Computed values

rev-vdW-DF2//r2SCAN+rVV10 gives the reaction Ru(PhEt)(Et-chd) → C16H21Ru* + H* (by C-H scission; Ru(PhEt)(Et-chd) = (1-ethyl-1,4-cyclohexadiene)(ethylbenzene)ruthenium) on W (110), bare (surface cell area 1.13 nm²) (remark: r2SCAN+rVV10 missed its lab check on barriers; crowded by its periodic images; the adsorbed molecule has a nearly broken bond) a ΔE‡ (from the adsorbed state) of 0.33 eV.
DFT (r2SCAN) gives an O atom (bonded to 1 In and 3 Zn; 2.84 Å from the defect) at an O vacancy (charge +2; the missing O was bonded to 1 In, 1 Ga and 2 Zn; nearest metals Zn at 1.8 Å, In at 2.1 Å, Zn at 2.5 Å, Ga at 2.7 Å and Zn at 3.1 Å) in non-crystalline In–Ga–Zn oxide with [In]:[Ga]:[Zn] = 2:1:3 (remark: not checked against measurements; a learned potential made the glass; includes a lasting rearrangement of the glass; without the cell's charged background, about 0.2 eV higher per unit of positive charge; with the core hole its sign may differ) an initial-state O 1s binding energy relative to the average for oxygen in the defect-free film of 0.72 eV and a change in the atom's initial-state O 1s binding energy on introducing the defect of 0.43 eV.
DFT (LDA) gives Al-substituted anatase TiO$_2$ with 2 Al on the Ti sublattice and 1 vacancy on the O sublattice per 8 f.u. (lowest-energy configuration found, (001) film under -2% biaxial strain, space group P1) (remark: not checked against measurements; the anatase cell is partly reconstructed; functionals give different forms of the anatase cell) a strain-induced energy change ΔE from the zero-stress state of -20.3 meV per formula unit and an average biaxial stress (+ tensile, − compressive) of -0.7 GPa.
r2SCAN+rVV10 predicts that hexagonal wurtzite Al$_{0.67}$Sc$_{0.33}$N with a cation-site Ti fraction of 8.33% and an anion-site C fraction of 8.33% (fully relaxed Al$_{28}$Sc$_{16}$Ti$_4$C$_4$N$_{44}$ supercell, one special quasi-random structure) has a ρ of 3.448 g cm⁻³, an effective frequency of polar phonons polarized perpendicular to c of 606 1/cm and an effective polar phonon frequency along c of 461 1/cm.
r2SCAN+rVV10 predicts that the reaction B-O + NH3 → B-NH2 + H-O of one molecule with one B-O bond in borophosphosilicate glass with three B and two P to 14 Si (modelled as Si28B6P4O75) (at one 1.38 Å bond picked for a low transition state, with the attacked B bonded to 3 O, and the leaving O to 1 B and 1 P at an angle of 140° to the bond, in the product) (remark: the glass is a bond-switching model; other bonds change too) has a Bader atomic charge Q of the attacked boron centre of 2.38 e, a QTAIM charge of the leaving O atom of -1.46 e, an atoms-in-molecules (AIM) net charge of the molecule's nitrogen of -1.65 e and a q$_{Bader}$(transferred H) of 0.71 e.
optB88-vdW//r2SCAN+rVV10 predicts that the reaction O-H* + Ru(dmpd)2 → O-Ru(dmpd)* + Hdmpd (Ru(dmpd)2 = bis(2,4-dimethylpentadienyl)ruthenium) on amorphous Ta$_2$O$_5$ surface with an OH density of 4.7 nm⁻² (surface cell area 1.27 nm²) (remark: not checked against measurements; one patch of a glass that a learned potential made; the slab has a lower form) has an overall reaction energy, separated reactants to separated products of -0.04 eV.
RPBE//r2SCAN+rVV10 gives the reaction Hf* + 4 F* + 2 Sn(acac)2(g) → Hf vacancy + HfF2(acac)2(g) + 2 SnF(acac)(g) at a top Hf atom (originally bonded to 6 F) on (100) facet of HfF$_4$ (1.52 nm² supercell) (remark: r2SCAN+rVV10 missed its lab check on which materials etch) an overall reaction energy per removed atom of -0.15 eV.
DFT (r2SCAN) predicts that an ordered alloy with Sb on 1 of 4 As sites in GaAs (space group F-43m) (neutral Ga4As3Sb cell of symmetry P-43m, in shear on (111) along [11-2], other stresses relaxed) has a ΔV/V$_0$ at shear strain γ = 42% of -4.9 %.
TASK on r2SCAN+rVV10 geometries predicts that an MFM capacitor of tetragonal (P4mm) PbTiO$_3$ (001) with its TiN(001) top and bottom electrodes shorted (17 cation planes thick, ending in PbO, rock-salt TiN strained to fit the film, abrupt single-domain model) (remark: not checked against measurements; the electrode is strained by up to 8.1%; carriers spilled into the film in r2SCAN+rVV10, so barriers and fields reflect a pinned band edge, not the interface) has an out-of-plane electric field in the film (negative when opposite to the polarization) of 0.2 MV/cm.
rev-vdW-DF2 gives the reaction Co(CH3C(O)CHC(CH2)O)(acac)* → Co(acac)* + CH3C(O)CHC(CH2)O* on Al/Co-terminated CoAl(110) (acac: acetylacetonate) (remark: the barrier may be far too high, as the path may not begin at the reactant's lowest pose; DFT didn't follow the whole path) a cobalt-oxygen distance in the activated complex (bond being broken) of 1.98 Å, a ν‡ (magnitude of the imaginary frequency, fixed slab) of 45 1/cm, a net charge on the adsorbate at the saddle point (Bader partitioning) of -2.06 e and a ΔE$_{ZPE}$‡ for the forward reaction of -0.04 eV.
DFT-PBEsol predicts that La on In's site in zinc-blende InP (space group F-43m) (neutral) (remark: from a small supercell, whose images affect the defect strongly) has a diagonal element of the isotropic on-site force-constant matrix of La of 8.3 eV/Å².
DFT-PBEsol predicts that rutile TiO2 with 1 Si for Ti in 8 formula units (stress-free, space group C2/m) (remark: not checked against measurements) has a min. optical phonon freq. at Γ (24 atoms/cell, no NAC) of 73 1/cm and a highest optic-mode wavenumber at the Brillouin-zone centre (cell of 24 atoms, LO–TO splitting omitted) of 812 1/cm.
r2SCAN+rVV10 gives Si(111), with one H on each top Si atom, after replacing 0.9 H per nm² by F (1.15 nm² cell) (remark: from a provisional projection) an avg. ICOHP (Si–Si back bonds, intact), before modification, surface Si binding 1 added F of -5.55 eV and a ⟨ICOHP⟩ of intact Si–Si backbonds, after modification, surface Si with 1 added F of -5.70 eV.
DFT (r2SCAN) gives near-interface N_O in a-SiO$_2$/a-InGaZnO$_4$ (model 2) (6.4 Å into the a-InGaZnO$_4$ from interface 1) (remark: one site in one model; a metastable level in HSE06; the glass itself may hold the carrier; a nearby site is lower; a lower state of another sort isn't counted; includes a wider rearrangement of the stack; the same calculation in HSE06 missed its lab check) a (+2/+1) charge transition level above the a-InGaZnO$_4$ VBM of 0.80 eV and a (+1/0) charge transition level above the a-InGaZnO$_4$ VBM of 0.35 eV.
DFT-PBEsol gives CsCl-type YRh (cell and coordinates from the r²SCAN meta-GGA) a Sharvin conductance per unit area through the (001) plane of 0.467 ×10¹⁵ S/m², a Sharvin conductance per unit area through the (110) plane of 0.503 ×10¹⁵ S/m² and a Sharvin conductance per unit area through the (111) plane of 0.517 ×10¹⁵ S/m².
optB88-vdW//rev-vdW-DF2 predicts that H2 adsorbed on Si-terminated tetragonal MoSi2(112) precovered with 3.2 CH per nm² (1.24 nm² cell) (remark: the same calculation in rev-vdW-DF2 missed its lab check on clean surfaces) has an adsorption energy E$_{ads}$ (negative = bound) of -0.10 eV and a change in adsorption energy relative to the clean surface (positive = weaker binding) of -0.02 eV.